Computed values

1. gaseous ZnBr2, name: zinc dibromide: binary-encounter-Bethe (BEB) theory on G0W0 levels//ωB97X-D3(BJ) (remark: not checked against measurements) total ionisation cross section σ<sub>ion</sub> for 12 eV electrons 0.414 Å², total ionisation cross section σ<sub>ion</sub> for 15 eV electrons 2.31 Å², total ionisation cross section σ<sub>ion</sub> for 20 eV electrons 5.01 Å², total ionisation cross section σ<sub>ion</sub> for 30 eV electrons 8.38 Å², total ionisation cross section σ<sub>ion</sub> for 50 eV electrons 10.8 Å², total ionisation cross section σ<sub>ion</sub> for 70 eV electrons 11.1 Å²
2. MgO (magnesium oxide), Ga<sub>Mg</sub>–Ga<sub>Mg</sub> center, charge +1, spin 1/2, about C2v symmetry, nucleus: O with 2 Ga at 2.03 to 2.27 Å and 4 Mg at 2.05 to 2.21 Å, 2.27 Å from the atom with the most spin, mean of 2 alike: HSE06 hybrid DFT (remark: this charge is never the stable one) ¹⁷O isotropic hyperfine coupling constant -143 MHz, anisotropic part b of the ¹⁷O hyperfine interaction (A∥ = a<sub>iso</sub> + 2b) -10.5 MHz, ¹⁷O quadrupolar coupling constant C<sub>Q</sub> -2.36 MHz, EFG asymmetry parameter η 0.34, net unpaired spin inside the atomic Voronoi polyhedron 0.079 electrons, PAW-sphere s spin population of the atom 0.015 electrons
3. gas-phase conversion of TaF<sub>3</sub>I<sub>2</sub> to TaF<sub>2</sub>I<sub>3</sub> via protonolysis by HI with release of HF: PBE0-D3(BJ)//ωB97X-D3(BJ) (remark: the same calculation in ωB97M-V missed its lab check on transition metals' reaction enthalpies) ΔH<sub>r</sub>(T = 298 K) 30.7 kJ/mol
4. indium zinc oxide (amorphous, 2 In per 1 Zn), In atom (bonded to 6 O; 3.05 Å from the defect) at interstitial H (charge -1; as H on metal; nearest metals In at 2.0 Å, In at 2.1 Å, In at 2.8 Å, In at 3.0 Å and Zn at 3.0 Å): HSE06 on r²SCAN geometries (remark: such values missed their lab check, which had only other elements; a learned potential made the glass; usually not the lowest form at this charge; includes a lasting rearrangement of the glass) QCC C_Q for In-115 106 MHz
5. Al<sub>3</sub>Cu<sub>2</sub> (P-3m1), freestanding 0.43 nm thick membrane with (10-10) surface orientation, made, thickness 4 atomic layers, two Al-terminated surfaces, T = 300 K, I ∥ [0001]: PBEsol on rescaled r²SCAN geometries (remark: not checked against measurements) width-normalized ballistic conductance at ΔE<sub>F</sub> = -0.2 eV 3.82 G₀/nm, width-normalized ballistic conductance at ΔE<sub>F</sub> = -0.1 eV 4.39 G₀/nm, width-normalized ballistic conductance at ΔE<sub>F</sub> = +0.1 eV 4.31 G₀/nm, width-normalized ballistic conductance at ΔE<sub>F</sub> = +0.2 eV 4.13 G₀/nm
6. HfO2 (Pca21), F on O's site next to interstitial H, charge -1, spin 1/2, on the O site with 3 Hf at a mean 2.10 Å, about C1 symmetry, nucleus: Hf with 7 O at 2.03 to 2.26 Å, 5.88 Å from the atom with the most spin: r²SCAN on HSE06 geometries (remark: this charge is never the stable one; the electron may be partly the host's own) net unpaired spin inside the atomic Voronoi polyhedron 0.010 electrons
7. an extra Y atom in amorphous SiOCN with 11% H, charge +1, mean over cells: r2SCAN meta-GGA (remark: the glass is a bond-switching model) Y Bader charge, transition-state configuration of migration 2.13 e, transition-state total magnetic moment for migration 0.0 μ_B, nearest-neighbor distance of Y at the transition state of migration 1.99 angstrom, network deformation energy of the glass in the activated state of the diffusion hop 7.09 eV
8. reaction H<sub>2</sub>O + Ge(OH)<sub>2</sub>(GeH<sub>3</sub>)(OGeH<sub>3</sub>) → GeH<sub>3</sub>(OH) + Ge(OH)<sub>3</sub>(GeH<sub>3</sub>) in aqueous solution, undissociated solutes at 1 mol L⁻¹ in pure water, no explicit solvent molecules: DLPNO-CCSD(T)/CBS//B3LYP-D4 plus ωB97M-V/SMD solvation (remark: checked against only a few measurements) Δ<sub>r</sub>G(25 °C) -2.2 kJ/mol
9. Au (gold) (Fm-3m), freestanding 0.71 nm thick membrane with (111) surface orientation, made, 3-atomic-layer slab, ordered N adsorption on the top side at a coverage of 6.8 × 10¹⁴ atoms/cm², conduction along [1-21] at 300 K: PBEsol on rescaled r²SCAN geometries (remark: not checked against measurements) width-normalized ballistic conductance at ΔE<sub>F</sub> = -0.2 eV 5.62 G₀/nm, width-normalized ballistic conductance at ΔE<sub>F</sub> = -0.1 eV 5.78 G₀/nm, width-normalized ballistic conductance at ΔE<sub>F</sub> = +0.1 eV 5.28 G₀/nm, width-normalized ballistic conductance at ΔE<sub>F</sub> = +0.2 eV 4.04 G₀/nm
10. β-Si<sub>3</sub>N<sub>4</sub>(0001) slab with 6.0 NH<sub>2</sub> and 6.0 NH surface sites per nm², reaction N-H* + SiMe2Cl2 → N-SiMe2Cl* + HCl (first ligand exchange), in-plane supercell area of 1.50 nm²: rev-vdW-DF2//r²SCAN+rVV10 (remark: not checked against measurements; other bonds change too) overall reaction energy ΔE (isolated reactants → isolated products) 0.07 eV, energy change on going from infinitely separated reactants to surface-bound products, before any desorb -0.94 eV, gaseous product desorption energy 1.01 eV
11. rutile germania (P4<sub>2</sub>/mnm), Cr<sub>Ge</sub> defect, charge 0, spin 1, about D2h symmetry, nucleus: O with 3 Ge at 1.87 to 1.91 Å, 3.45 Å from the atom with the most spin, mean of 4 alike: PBEsol on HSE06 geometries ¹⁷O isotropic hyperfine coupling constant -3.44 MHz, anisotropic part b of the ¹⁷O hyperfine interaction (A∥ = a<sub>iso</sub> + 2b) -0.48 MHz, ¹⁷O quadrupolar coupling constant C<sub>Q</sub> 7.73 MHz, net unpaired spin inside the atomic Voronoi polyhedron 0.004 electrons
12. amorphous SiOCN with 11% H (modelled as Si40O40N18C10H14), reaction Si-O + CH3OH → Si-OCH3 + H-O of one molecule with one Si-O bond, at one 1.62 Å bond picked as typical, with the attacked Si bonded to 2 O and 2 N, and the leaving O to 2 Si at an angle of 130° to the bond: PBE0-D3(BJ) on r²SCAN+rVV10 geometries (remark: the glass is a bond-switching model) theoretical band gap E<sub>g</sub> at Γ of the pristine host (no molecule present) 6.04 eV, theoretical reactant-state energy gap of the cell at the Gamma point (molecule alongside) 6.07 eV, theoretical Γ-point band gap of the cell at the transition state 5.91 eV, theoretical HOMO–LUMO gap of the product cell at Γ 6.18 eV